orthorhombic Cs2CrTiS4 (No. 70) by r²SCAN+rVV10 → E_hull 58 meV atom⁻¹, cohesive energy E_c 4.24 eV per atom, density 3.33 g/cm^3
Ca3MgSn (Cmcm) by r²SCAN → interband part of Im ε(ω) at a photon energy of 3 eV 7.4, interband part of Im ε(ω) at a photon energy of 5 eV 4.6